Calculated properties

At the GAM level, MnAl2SnO6 (#146) shows a formation energy of -1.88 eV per atom.
At the HSE06 level, ordered Ge0.5Sn0.5PbC (#119) shows a formation energy of 1.07 eV per atom.
At the BLYP level, ordered Hf1.5Ti0.5Ru (#38) (remark: doubtful: it includes the strain energy of another functional's geometry) shows a formation energy of -0.45 eV per atom.
According to LAK, AgCuAl2S4 (#121) (remark: doubtful: it includes the strain energy of another functional's geometry) has a formation energy of -0.97 eV per atom.
At the MACE-MPA-0 (machine-learned potential) level, AgVS2 (#194) shows a formation energy of -0.62 eV per atom.
According to PET-MAD-S 1.6 (machine-learned potential), In2Au2Sn (#156) has a formation energy of -0.06 eV per atom.
According to PBEsol, Mg2Ti3GaO8 (#166) (remark: doubtful) has a formation energy of -2.74 eV per atom.
According to r2SCAN, BaPbF6 (barium hexafluoroplumbate(IV)) (#148) has a formation energy of -2.97 eV per atom.
According to MACE-MPA-0 (machine-learned potential), Ga5In2P4Sb3 (R3m) has a formation energy of -0.17 eV per atom.
At the HSE06 level, Y2Zn2In (#127) (remark: doubtful: it includes the strain energy of another functional's geometry) shows a formation energy of -0.49 eV per atom.
At the PBEsol level, Ta2Pd3Pt3 (Pmmm) shows a formation energy of -0.65 eV per atom.
Experimentally, Ca2Pb (Pnma) has a formation enthalpy of -212 kJ/mol (298 K). According to PBEsol+D3(BJ), Ca2Pb (Pnma) (remark: doubtful: it includes the strain energy of another functional's geometry) has a formation energy of -0.59 eV per atom.